Relaxed structures from a DFT study of Cl at the coincidence interface of Mo(110) with β-Si3N4(0001)

They can include metastable forms and reference structures, such as a clean host or a free molecule. Learned potentials proposed many of the starting structures, and made any amorphous part.

A periodic cell (ClMo89N64Si48), relaxed in r2SCAN with the first 43 atoms held:
202
Lattice="0 7.7175 0 -13.6428 0 0 -1.589 -1.1952 25.0863" pbc="T T T"
Mo -8.42 0.877 0.298
Mo -11.044 1.123 0.42
Mo -5.679 1.087 0.377
Mo -12.134 3.573 0.398
Mo -6.43 3.648 0.365
Mo -1.152 3.65 0.389
Mo -9.145 3.692 0.401
Mo -12.894 6.326 0.419
Mo -1.97 6.362 0.403
Mo -0.095 1.065 0.539
Mo -3.803 3.901 0.468
Mo -4.747 6.328 0.488
Mo -2.956 1.171 0.599
Mo -10.226 6.048 0.669
Mo -7.429 6.262 0.733
N -11.529 1.501 22.033
N -2.222 1.028 22.066
N -6.637 1.457 22.091
Si -14.833 2.458 22.116
N -9.056 4.964 22.099
N -4.761 5.199 22.065
N -13.46 5.405 22.12
Si -10.848 -0.092 22.189
Si -8.401 1.648 22.213
Si -4.013 3.615 22.18
N -2.261 3.849 22.215
Si -1.586 5.47 22.223
Si -7.99 6.339 22.232
N -9.079 0.025 22.329
N -4.514 -0.034 23.431
Si -12.052 2.371 23.426
N -13.751 2.521 23.428
Si -2.784 0.249 23.51
Si -5.623 1.343 23.496
Si -12.49 5.491 23.542
Si -5.175 6.053 23.508
N -11.491 -0.788 23.635
N -8.998 2.539 23.582
N -4.45 2.666 23.573
N -11.335 4.028 23.596
Si -9.538 4.213 23.588
N -6.906 6.341 23.62
N -2.11 6.243 23.74
Mo -10.154 2.354 2.575
Mo -7.409 2.397 2.597
Mo -0.17 4.974 2.601
Mo -11.983 7.511 2.639
Mo -6.5 -0.109 2.715
Mo -12.905 2.389 2.695
Mo -4.702 2.437 2.672
Mo -1.97 2.442 2.655
Mo -11.081 4.906 2.68
Mo -8.309 4.92 2.741
Mo -5.595 4.964 2.719
Mo -2.884 5.006 2.681
Mo -9.249 7.544 2.678
Mo -1.074 7.533 2.67
Mo -3.809 7.553 2.679
Mo -13.801 1.107 4.884
Mo -11.074 1.093 4.889
Mo -8.354 1.103 4.877
Mo -5.605 1.115 4.888
Mo -2.882 1.115 4.909
Mo -11.991 3.657 4.888
Mo -9.256 3.654 4.877
Mo -6.512 3.667 4.909
Mo -3.775 3.692 4.897
Mo -1.067 3.691 4.905
Mo -12.893 6.242 4.882
Mo -10.171 6.238 4.891
Mo -7.43 6.249 4.912
Mo -4.707 6.251 4.913
Mo -1.97 6.26 4.908
Mo -11.985 -0.189 7.114
Mo -9.26 -0.182 7.095
Mo -6.523 -0.18 7.132
Mo -3.774 -0.174 7.135
Mo -1.064 -0.178 7.13
Mo -12.896 2.392 7.118
Mo -10.161 2.388 7.095
Mo -7.428 2.405 7.09
Mo -4.694 2.388 7.13
Mo -1.972 2.404 7.128
Mo -13.801 4.962 7.141
Mo -11.079 4.952 7.111
Mo -8.346 4.975 7.116
Mo -5.587 4.966 7.138
Mo -2.884 4.981 7.15
Mo -11.08 1.109 9.308
Mo -8.371 1.092 9.294
Mo -5.669 1.094 9.26
Mo -9.262 3.638 9.315
Mo -6.562 3.661 9.275
Mo -12.867 6.241 9.333
Mo -7.469 6.201 9.324
Mo -2.875 1.102 9.363
Mo -13.811 1.15 9.357
Mo -11.956 3.645 9.372
Mo -3.764 3.713 9.376
Mo -1.06 3.7 9.384
Mo -10.157 6.191 9.354
Mo -4.716 6.218 9.425
Mo -1.981 6.271 9.421
Cl -5.863 -0.329 11.432
Mo -11.966 -0.171 11.445
Mo -9.175 -0.187 11.4
Mo -4.74 2.493 11.378
Mo -7.356 2.371 11.525
Mo -13.581 4.955 11.502
Mo -0.968 -0.181 11.559
Mo -12.858 2.339 11.591
Mo -10.159 2.309 11.572
Mo -8.325 4.763 11.566
Mo -5.7 4.842 11.649
Mo -10.965 4.984 11.601
Mo -2.856 4.996 11.647
Mo -3.566 0.148 11.715
Mo -2.008 2.327 11.73
N -2.252 0.716 13.174
N -11.528 1.405 13.366
N -2.353 3.69 13.37
N -6.811 1.612 13.501
Si -4.098 3.545 13.516
N -9.237 4.905 13.52
N -4.702 5.208 13.465
Si -1.355 6.089 13.471
Si -10.889 -0.307 13.574
N -9.133 -0.073 13.63
Si -8.532 1.591 13.61
Si -14.3 3.359 13.61
Si -8.092 6.214 13.57
N -13.663 5.005 13.798
N -4.614 0.053 14.708
Si -2.843 0.269 14.813
Si -5.719 1.464 14.832
Si -5.259 6.125 14.84
Si -12.054 2.207 14.867
N -11.405 3.837 14.881
Si -9.667 4.035 14.932
N -7.03 6.254 14.947
N -9.002 2.436 15.044
N -13.794 2.456 14.984
N -4.591 2.796 14.987
Si -12.449 5.217 15.024
N -2.054 6.437 14.997
N -11.444 6.649 15.025
N -2.33 1.089 16.293
Si -1.233 2.46 16.34
N -2.274 3.89 16.296
N -4.775 5.303 16.327
Si -10.864 -0.206 16.43
N -9.105 -0.022 16.402
N -11.61 1.382 16.35
N -6.64 1.445 16.351
Si -8.401 1.598 16.429
Si -4.042 3.693 16.363
N -9.122 4.886 16.375
Si -1.559 5.498 16.384
Si -8.047 6.284 16.395
N -13.44 5.313 16.454
N -4.574 0.027 17.742
Si -2.817 0.22 17.752
Si -5.622 1.446 17.772
Si -12.12 2.263 17.769
N -13.889 2.414 17.786
N -4.557 2.857 17.804
N -11.397 3.874 17.805
Si -9.63 4.061 17.825
Si -5.284 6.131 17.777
N -7.052 6.279 17.829
N -2.058 6.343 17.825
N -8.877 2.466 17.859
Si -12.44 5.297 17.867
N -11.368 6.697 17.878
N -2.293 1.038 19.207
N -11.608 1.436 19.216
N -6.601 1.468 19.23
Si -1.234 2.451 19.224
N -2.277 3.872 19.243
N -4.797 5.272 19.22
Si -10.842 -0.154 19.296
N -9.083 0.022 19.322
Si -8.365 1.632 19.297
Si -4.037 3.679 19.253
N -9.101 4.908 19.255
N -13.438 5.346 19.291
Si -1.568 5.486 19.28
Si -8.037 6.316 19.29
Si -12.104 2.321 20.626
N -13.868 2.451 20.643
N -11.359 -0.966 20.75
N -4.563 0.006 20.679
Si -2.803 0.193 20.651
Si -5.608 1.43 20.663
N -8.865 2.483 20.732
N -4.525 2.817 20.691
N -11.383 3.932 20.716
Si -9.606 4.088 20.706
Si -12.429 5.352 20.711
Si -5.28 6.107 20.669
N -7.039 6.311 20.727
N -2.077 6.308 20.734

A periodic cell (ClMo89N64Si48), relaxed in r2SCAN with the first 43 atoms held:
202
Lattice="0 7.7175 0 -13.6428 0 0 -1.589 -1.1952 25.0863" pbc="T T T"
Mo -8.42 0.877 0.298
Mo -11.044 1.123 0.42
Mo -5.679 1.087 0.377
Mo -12.134 3.573 0.398
Mo -6.43 3.648 0.365
Mo -1.152 3.65 0.389
Mo -9.145 3.692 0.401
Mo -12.894 6.326 0.419
Mo -1.97 6.362 0.403
Mo -0.095 1.065 0.539
Mo -3.803 3.901 0.468
Mo -4.747 6.328 0.488
Mo -2.956 1.171 0.599
Mo -10.226 6.048 0.669
Mo -7.429 6.262 0.733
N -11.529 1.501 22.033
N -2.222 1.028 22.066
N -6.637 1.457 22.091
Si -14.833 2.458 22.116
N -9.056 4.964 22.099
N -4.761 5.199 22.065
N -13.46 5.405 22.12
Si -10.848 -0.092 22.189
Si -8.401 1.648 22.213
Si -4.013 3.615 22.18
N -2.261 3.849 22.215
Si -1.586 5.47 22.223
Si -7.99 6.339 22.232
N -9.079 0.025 22.329
N -4.514 -0.034 23.431
Si -12.052 2.371 23.426
N -13.751 2.521 23.428
Si -2.784 0.249 23.51
Si -5.623 1.343 23.496
Si -12.49 5.491 23.542
Si -5.175 6.053 23.508
N -11.491 -0.788 23.635
N -8.998 2.539 23.582
N -4.45 2.666 23.573
N -11.335 4.028 23.596
Si -9.538 4.213 23.588
N -6.906 6.341 23.62
N -2.11 6.243 23.74
Mo -10.143 2.364 2.568
Mo -7.4 2.413 2.592
Mo -1.959 2.455 2.644
Mo -13.798 4.984 2.591
Mo -11.97 7.523 2.635
Mo -6.49 -0.091 2.705
Mo -12.887 2.402 2.684
Mo -4.693 2.452 2.663
Mo -11.065 4.916 2.677
Mo -8.302 4.933 2.738
Mo -5.585 4.982 2.714
Mo -2.87 5.024 2.663
Mo -1.058 7.547 2.658
Mo -9.236 7.559 2.669
Mo -3.8 7.567 2.673
Mo -13.773 1.135 4.865
Mo -11.037 1.122 4.88
Mo -8.331 1.133 4.869
Mo -5.589 1.146 4.876
Mo -2.852 1.143 4.879
Mo -11.96 3.686 4.873
Mo -9.225 3.686 4.877
Mo -6.493 3.701 4.898
Mo -3.756 3.717 4.878
Mo -1.037 3.718 4.874
Mo -12.859 6.272 4.866
Mo -10.143 6.27 4.885
Mo -7.415 6.284 4.9
Mo -4.691 6.284 4.888
Mo -1.941 6.285 4.881
Mo -11.943 -0.151 7.093
Mo -9.204 -0.14 7.106
Mo -6.494 -0.131 7.119
Mo -3.743 -0.132 7.096
Mo -1.021 -0.13 7.09
Mo -12.835 2.438 7.078
Mo -10.118 2.427 7.092
Mo -7.395 2.443 7.104
Mo -4.66 2.43 7.083
Mo -1.937 2.449 7.1
Mo -13.752 4.99 7.112
Mo -11.026 4.994 7.101
Mo -8.318 5.009 7.104
Mo -5.576 5.014 7.099
Mo -2.843 5.03 7.08
Mo -5.583 1.112 9.288
Mo -13.725 1.208 9.29
Mo -11.011 1.166 9.3
Mo -8.284 1.166 9.32
Mo -2.824 1.162 9.337
Mo -9.203 3.716 9.34
Mo -6.497 3.735 9.266
Mo -0.984 3.746 9.296
Mo -3.761 3.791 9.266
Mo -12.811 6.29 9.296
Mo -10.11 6.273 9.348
Mo -4.684 6.326 9.336
Mo -1.89 6.32 9.306
Mo -11.907 3.715 9.362
Mo -7.37 6.275 9.363
Mo -4.672 2.532 11.33
Mo -2.806 4.976 11.338
Mo -0.997 -0.196 11.45
Mo -12.03 -0.057 11.435
Mo -9.148 -0.096 11.397
Mo -3.746 -0.242 11.512
Mo -7.328 2.438 11.499
Mo -12.803 2.475 11.514
Mo -8.261 4.87 11.546
Mo -13.555 5.051 11.526
Mo -6.419 -0.058 11.626
Mo -10.16 2.396 11.572
Mo -10.906 5.116 11.627
Cl -2.391 1.866 11.686
Mo -5.578 5.029 11.677
N -2.3 -0.35 13.227
N -11.596 1.436 13.325
N -2.403 4.13 13.406
N -6.799 1.337 13.459
Si -14.355 3.438 13.461
Si -4.142 3.63 13.512
N -9.256 5.011 13.496
Si -10.941 -0.27 13.566
Si -8.537 1.631 13.578
N -4.986 5.135 13.597
Si -8.111 6.346 13.585
N -9.213 0.002 13.654
Si -1.767 5.78 13.743
N -13.769 5.159 13.776
N -4.679 -0.039 14.803
Si -5.708 1.388 14.842
Si -12.139 2.253 14.809
N -11.467 3.886 14.828
Si -2.922 -0.01 14.905
N -13.905 2.494 14.879
Si -9.704 4.097 14.898
Si -5.405 6.071 14.942
N -8.955 2.514 15.009
N -4.575 2.736 14.952
Si -12.54 5.269 15.012
N -7.136 6.292 15.015
N -11.519 6.69 15.017
N -2.289 6.179 15.301
N -2.327 0.961 16.27
N -11.672 1.427 16.301
N -6.659 1.441 16.346
Si -1.284 2.373 16.303
Si -10.928 -0.165 16.415
N -9.17 0.027 16.411
Si -8.421 1.633 16.413
Si -4.1 3.622 16.378
N -2.332 3.763 16.392
N -9.202 4.918 16.38
N -4.895 5.205 16.381
Si -8.135 6.316 16.433
N -13.488 5.278 16.484
Si -1.613 5.347 16.573
N -4.602 -0.029 17.758
Si -2.836 0.152 17.774
Si -5.649 1.397 17.781
Si -12.156 2.272 17.752
N -13.922 2.372 17.755
N -4.582 2.795 17.828
N -11.427 3.877 17.812
Si -9.666 4.069 17.827
Si -5.342 6.081 17.808
N -7.107 6.289 17.849
N -8.889 2.486 17.854
Si -12.463 5.297 17.876
N -2.094 6.278 17.944
N -11.418 6.72 17.865
N -2.309 1.011 19.205
N -11.623 1.444 19.199
N -6.625 1.442 19.237
Si -1.249 2.422 19.213
N -4.838 5.23 19.239
Si -10.869 -0.147 19.288
N -9.113 0.028 19.325
Si -8.385 1.634 19.293
Si -4.055 3.645 19.262
N -2.29 3.842 19.283
N -9.134 4.915 19.261
N -13.448 5.328 19.315
Si -8.071 6.322 19.307
Si -1.578 5.45 19.36
Si -12.11 2.318 20.622
N -13.875 2.436 20.634
N -11.369 -0.962 20.747
N -4.575 -0.008 20.68
Si -2.816 0.188 20.66
Si -5.62 1.416 20.664
N -8.869 2.484 20.732
N -4.534 2.797 20.704
N -11.388 3.926 20.726
Si -9.615 4.085 20.711
Si -12.426 5.347 20.718
Si -5.295 6.094 20.674
N -7.052 6.311 20.731
N -2.092 6.304 20.773

A periodic cell (ClMo90N64Si48), relaxed in r2SCAN with the first 43 atoms held:
203
Lattice="0 7.7175 0 -13.6428 0 0 -1.589 -1.1952 25.0863" pbc="T T T"
Mo -8.42 0.877 0.298
Mo -11.044 1.123 0.42
Mo -5.679 1.087 0.377
Mo -12.134 3.573 0.398
Mo -6.43 3.648 0.365
Mo -1.152 3.65 0.389
Mo -9.145 3.692 0.401
Mo -12.894 6.326 0.419
Mo -1.97 6.362 0.403
Mo -0.095 1.065 0.539
Mo -3.803 3.901 0.468
Mo -4.747 6.328 0.488
Mo -2.956 1.171 0.599
Mo -10.226 6.048 0.669
Mo -7.429 6.262 0.733
N -11.529 1.501 22.033
N -2.222 1.028 22.066
N -6.637 1.457 22.091
Si -14.833 2.458 22.116
N -9.056 4.964 22.099
N -4.761 5.199 22.065
N -13.46 5.405 22.12
Si -10.848 -0.092 22.189
Si -8.401 1.648 22.213
Si -4.013 3.615 22.18
N -2.261 3.849 22.215
Si -1.586 5.47 22.223
Si -7.99 6.339 22.232
N -9.079 0.025 22.329
N -4.514 -0.034 23.431
Si -12.052 2.371 23.426
N -13.751 2.521 23.428
Si -2.784 0.249 23.51
Si -5.623 1.343 23.496
Si -12.49 5.491 23.542
Si -5.175 6.053 23.508
N -11.491 -0.788 23.635
N -8.998 2.539 23.582
N -4.45 2.666 23.573
N -11.335 4.028 23.596
Si -9.538 4.213 23.588
N -6.906 6.341 23.62
N -2.11 6.243 23.74
Mo -10.147 2.362 2.567
Mo -7.401 2.408 2.589
Mo -1.963 2.454 2.644
Mo -13.803 4.984 2.592
Mo -11.974 7.524 2.632
Mo -6.49 -0.095 2.703
Mo -12.895 2.4 2.687
Mo -4.692 2.447 2.659
Mo -11.071 4.916 2.678
Mo -8.303 4.931 2.735
Mo -5.586 4.974 2.713
Mo -2.872 5.019 2.662
Mo -1.062 7.545 2.662
Mo -9.24 7.554 2.674
Mo -3.799 7.561 2.67
Mo -13.79 1.132 4.865
Mo -11.059 1.118 4.879
Mo -8.334 1.123 4.864
Mo -5.588 1.132 4.87
Mo -2.863 1.133 4.886
Mo -11.977 3.681 4.876
Mo -9.236 3.676 4.87
Mo -6.491 3.689 4.88
Mo -3.762 3.706 4.885
Mo -1.051 3.713 4.881
Mo -12.874 6.264 4.87
Mo -10.158 6.266 4.874
Mo -7.413 6.268 4.901
Mo -4.684 6.269 4.889
Mo -1.956 6.278 4.89
Mo -6.473 -0.158 7.094
Mo -11.963 -0.141 7.086
Mo -9.218 -0.149 7.074
Mo -3.755 -0.149 7.113
Mo -1.039 -0.147 7.106
Mo -12.875 2.44 7.092
Mo -10.13 2.421 7.071
Mo -7.392 2.432 7.085
Mo -4.664 2.425 7.092
Mo -1.957 2.431 7.101
Mo -13.787 5.006 7.112
Mo -11.051 4.994 7.096
Mo -8.314 5 7.07
Mo -5.56 4.998 7.113
Mo -2.853 5.007 7.124
Mo -8.241 1.137 9.23
Mo -5.586 1.079 9.288
Mo -2.873 1.109 9.335
Mo -13.829 1.159 9.303
Mo -11.07 1.165 9.288
Mo -11.96 3.715 9.296
Mo -9.217 3.717 9.3
Mo -6.49 3.726 9.253
Mo -1.062 3.729 9.347
Mo -12.847 6.29 9.326
Mo -10.105 6.321 9.286
Mo -7.369 6.263 9.318
Mo -3.753 3.726 9.351
Mo -4.686 6.264 9.392
Mo -1.974 6.294 9.38
Mo -9.958 2.4 11.316
Mo -4.717 2.461 11.336
Mo -9.094 -0.066 11.356
Mo -13.653 5.028 11.414
Mo -1.06 -0.156 11.548
Mo -12.044 -0.022 11.533
Mo -13.088 2.324 11.521
Mo -7.315 2.457 11.501
Mo -8.178 4.88 11.523
Mo -6.437 -0.038 11.609
Mo -5.617 5.043 11.642
Mo -2.817 5.014 11.643
Mo -10.803 5.511 11.626
Mo -3.762 -0.055 11.702
Mo -2.095 2.314 11.714
Cl -11.469 3.559 12.585
N -2.373 0.688 13.129
N -6.788 1.33 13.444
N -2.399 3.671 13.367
Si -4.139 3.529 13.501
N -9.215 5.006 13.515
N -4.696 5.193 13.509
Si -1.29 6.096 13.484
N -9.174 -0.037 13.638
N -11.805 1.051 13.562
Si -8.53 1.597 13.555
Si -14.364 3.338 13.629
Si -8.041 6.318 13.579
Si -10.895 -0.437 13.674
N -13.642 4.949 13.815
N -4.609 0.007 14.733
Si -2.848 0.244 14.802
Si -5.712 1.391 14.838
Si -12.117 2.063 14.943
Si -9.654 4.053 14.941
Si -5.272 6.096 14.871
N -13.839 2.442 15.003
N -8.923 2.463 14.996
N -4.639 2.77 14.973
N -7.031 6.251 14.988
N -2.015 6.435 14.999
N -11.391 3.72 15.085
Si -12.448 5.105 15.107
N -11.394 6.491 15.125
N -2.357 1.074 16.293
N -6.647 1.413 16.343
N -2.305 3.875 16.296
N -4.79 5.276 16.346
N -9.115 -0.038 16.41
N -11.647 1.289 16.42
Si -8.407 1.584 16.409
Si -1.264 2.446 16.357
Si -4.07 3.665 16.358
N -9.111 4.869 16.399
Si -1.572 5.479 16.397
Si -8.05 6.27 16.418
Si -10.867 -0.279 16.483
N -13.465 5.259 16.503
N -4.586 0.008 17.748
Si -2.832 0.206 17.755
Si -5.635 1.425 17.773
Si -12.132 2.227 17.802
N -13.905 2.396 17.796
N -8.885 2.444 17.847
N -4.573 2.836 17.806
Si -9.64 4.039 17.837
Si -5.295 6.113 17.791
N -7.057 6.27 17.849
N -2.071 6.33 17.832
N -11.406 3.837 17.864
Si -12.45 5.254 17.908
N -11.364 6.641 17.931
N -2.305 1.029 19.209
N -11.62 1.407 19.243
N -6.611 1.456 19.231
Si -1.245 2.44 19.231
N -2.288 3.861 19.246
N -4.803 5.258 19.228
Si -10.847 -0.177 19.321
N -9.09 0.007 19.332
Si -8.375 1.617 19.293
Si -4.047 3.665 19.253
N -9.1 4.89 19.262
N -13.454 5.329 19.319
Si -1.58 5.475 19.29
Si -8.043 6.302 19.301
Si -12.109 2.316 20.634
N -13.874 2.446 20.645
N -4.569 0 20.681
Si -2.81 0.189 20.654
Si -5.614 1.424 20.663
N -8.869 2.474 20.73
N -4.53 2.81 20.694
N -11.386 3.924 20.732
Si -9.609 4.079 20.712
Si -12.43 5.341 20.724
Si -5.284 6.102 20.672
N -7.04 6.306 20.733
N -2.086 6.304 20.739
N -11.359 -0.981 20.771

A periodic cell (ClMo89N64Si48), relaxed in r2SCAN with the first 43 atoms held:
202
Lattice="0 7.7175 0 -13.6428 0 0 -1.589 -1.1952 25.0863" pbc="T T T"
Mo -8.42 0.877 0.298
Mo -11.044 1.123 0.42
Mo -5.679 1.087 0.377
Mo -12.134 3.573 0.398
Mo -6.43 3.648 0.365
Mo -1.152 3.65 0.389
Mo -9.145 3.692 0.401
Mo -12.894 6.326 0.419
Mo -1.97 6.362 0.403
Mo -0.095 1.065 0.539
Mo -3.803 3.901 0.468
Mo -4.747 6.328 0.488
Mo -2.956 1.171 0.599
Mo -10.226 6.048 0.669
Mo -7.429 6.262 0.733
N -11.529 1.501 22.033
N -2.222 1.028 22.066
N -6.637 1.457 22.091
Si -14.833 2.458 22.116
N -9.056 4.964 22.099
N -4.761 5.199 22.065
N -13.46 5.405 22.12
Si -10.848 -0.092 22.189
Si -8.401 1.648 22.213
Si -4.013 3.615 22.18
N -2.261 3.849 22.215
Si -1.586 5.47 22.223
Si -7.99 6.339 22.232
N -9.079 0.025 22.329
N -4.514 -0.034 23.431
Si -12.052 2.371 23.426
N -13.751 2.521 23.428
Si -2.784 0.249 23.51
Si -5.623 1.343 23.496
Si -12.49 5.491 23.542
Si -5.175 6.053 23.508
N -11.491 -0.788 23.635
N -8.998 2.539 23.582
N -4.45 2.666 23.573
N -11.335 4.028 23.596
Si -9.538 4.213 23.588
N -6.906 6.341 23.62
N -2.11 6.243 23.74
Mo -10.163 2.348 2.574
Mo -7.416 2.391 2.605
Mo -0.18 4.966 2.603
Mo -11.993 7.506 2.642
Mo -6.504 -0.114 2.719
Mo -12.911 2.385 2.7
Mo -4.71 2.43 2.674
Mo -1.982 2.435 2.66
Mo -11.087 4.902 2.682
Mo -8.316 4.913 2.743
Mo -5.6 4.958 2.725
Mo -2.889 5.003 2.679
Mo -9.256 7.538 2.686
Mo -3.817 7.548 2.682
Mo -1.08 7.529 2.67
Mo -13.823 1.101 4.89
Mo -11.086 1.087 4.896
Mo -8.365 1.094 4.879
Mo -5.615 1.103 4.901
Mo -2.891 1.104 4.908
Mo -12.008 3.65 4.888
Mo -9.263 3.646 4.891
Mo -6.52 3.66 4.916
Mo -3.789 3.678 4.909
Mo -1.08 3.685 4.907
Mo -12.908 6.238 4.887
Mo -10.188 6.234 4.893
Mo -7.443 6.238 4.917
Mo -4.718 6.238 4.92
Mo -1.99 6.253 4.916
Mo -12.014 -0.196 7.11
Mo -9.264 -0.196 7.103
Mo -6.53 -0.195 7.135
Mo -1.094 -0.19 7.144
Mo -12.92 2.382 7.123
Mo -10.188 2.373 7.098
Mo -7.432 2.388 7.12
Mo -4.702 2.378 7.13
Mo -2.007 2.389 7.143
Mo -11.104 4.942 7.12
Mo -13.828 4.95 7.146
Mo -8.377 4.952 7.1
Mo -5.604 4.953 7.145
Mo -3.809 -0.199 7.162
Mo -2.896 4.957 7.16
Mo -5.641 1.03 9.343
Mo -11.11 1.1 9.313
Mo -8.382 1.054 9.284
Mo -9.273 3.644 9.325
Mo -6.568 3.633 9.273
Mo -10.205 6.198 9.325
Mo -7.418 6.2 9.342
Mo -13.86 1.145 9.357
Mo -2.933 1.08 9.388
Mo -11.982 3.641 9.374
Mo -3.816 3.683 9.427
Mo -1.093 3.678 9.382
Mo -12.914 6.231 9.35
Mo -4.754 6.223 9.437
Mo -2.039 6.257 9.425
Mo -12.033 -0.18 11.45
Mo -9.234 -0.183 11.382
Mo -4.804 2.483 11.43
Mo -7.486 2.225 11.454
Mo -8.405 4.882 11.451
Mo -13.664 4.956 11.476
Mo -1.084 -0.164 11.557
Mo -6.482 -0.143 11.619
Mo -12.915 2.348 11.583
Mo -10.241 2.328 11.596
Mo -10.926 4.986 11.627
Mo -3.834 -0.099 11.73
Mo -2.111 2.278 11.733
Mo -2.84 5.007 11.669
Cl -6.443 3.995 12.62
N -2.382 0.688 13.127
N -11.556 1.418 13.352
N -2.267 3.642 13.362
N -6.809 1.218 13.47
Si -3.985 3.651 13.544
N -9.201 4.984 13.508
Si -1.266 6.144 13.496
Si -10.94 -0.307 13.57
N -9.214 -0.051 13.646
Si -8.537 1.558 13.598
Si -14.231 3.351 13.584
N -4.33 5.351 13.555
Si -8.077 6.329 13.569
N -13.615 5.011 13.788
N -4.579 0.063 14.756
Si -2.823 0.279 14.809
Si -5.688 1.42 14.83
Si -5.166 6.119 14.826
Si -12.028 2.219 14.869
N -4.61 2.823 14.941
N -11.352 3.84 14.867
Si -9.608 4.067 14.899
N -6.983 6.227 14.933
N -13.763 2.465 14.987
N -8.899 2.472 15.009
Si -12.417 5.209 15.031
N -1.961 6.489 15.013
N -11.451 6.658 15.037
N -2.321 1.113 16.29
N -11.568 1.394 16.348
N -6.611 1.449 16.342
Si -1.217 2.477 16.333
N -2.264 3.903 16.279
N -4.761 5.303 16.346
Si -10.833 -0.202 16.428
N -9.07 -0.017 16.385
Si -8.366 1.605 16.417
Si -4.039 3.698 16.351
N -9.096 4.893 16.368
Si -1.531 5.507 16.384
Si -8.004 6.279 16.38
N -13.417 5.29 16.457
N -4.555 0.029 17.749
Si -2.8 0.229 17.746
Si -5.601 1.447 17.77
Si -12.1 2.268 17.766
N -13.872 2.419 17.783
N -8.856 2.469 17.845
N -4.542 2.858 17.797
N -11.375 3.878 17.803
Si -9.61 4.065 17.813
Si -5.269 6.133 17.782
N -7.035 6.285 17.832
N -2.035 6.352 17.822
Si -12.42 5.297 17.869
N -11.349 6.702 17.875
N -2.281 1.042 19.207
N -11.598 1.439 19.216
N -6.591 1.47 19.225
Si -1.221 2.454 19.22
Si -4.026 3.681 19.249
N -2.265 3.876 19.238
N -4.787 5.273 19.225
Si -10.832 -0.15 19.295
N -9.074 0.026 19.318
Si -8.354 1.635 19.29
N -9.089 4.909 19.251
N -13.425 5.349 19.29
Si -1.556 5.49 19.277
Si -8.028 6.32 19.285
Si -2.798 0.195 20.647
Si -12.099 2.323 20.625
N -13.863 2.453 20.645
N -11.353 -0.964 20.749
N -4.559 0.007 20.681
Si -5.603 1.431 20.662
N -8.859 2.483 20.727
N -4.519 2.818 20.688
N -11.377 3.933 20.716
Si -9.6 4.089 20.701
Si -12.424 5.353 20.711
Si -5.276 6.108 20.669
N -7.035 6.313 20.729
N -2.07 6.309 20.733
